- intermediate in the aqueous cleavage of the In-P bond of In(OH)2(H2O)-PH2 (a cluster model of InP) by water, 1 further explicit water, in pure water, hydrolysis; at this point: with the bond whole and no new group other than water on the metal: B3LYP-D4/C-PCM In–P distance to the leaving group 2.787 Å
- intermediate in the aqueous oxidation of the In-P bond of In(OH)2(H2O)-PH2 (a cluster model of InP) by Cl2, 3 further explicit waters, etchant at 1 mol/L, multistep oxidation; at this point: with the bond whole and no new group other than water on the metal after the oxidant has split: B3LYP-D4/C-PCM In–P distance to the leaving group 2.805 Å
- the first intermediate in the aqueous cleavage of the In-P bond of InCl2(H2O)-PH2 (a cluster model of InP) by HBr, 3 further explicit waters, etchant at 1 mol/L, its parts already together, a path on which the metal first binds the new group; at this point: with the bond whole and a new group other than water on the metal: B3LYP-D4/C-PCM In–P distance to the leaving group 2.517 Å, new In–Br bond length 2.591 Å, angle of the new bond relative to the bond to the leaving group 120 °
- the first transition state in the aqueous cleavage of the In-P bond of InCl2(H2O)-PH2 (a cluster model of InP) by HF, 3 further explicit waters, etchant at 1 mol/L, a path on which the metal first binds the new group; at this point: In-F forms and H transfer: B3LYP-D4/C-PCM In–P distance to the leaving group 2.506 Å, unsigned wavenumber of the imaginary mode 94 cm-1, bond-forming In–F distance 2.550 Å, angle between the forming bond and the leaving-group bond 84 °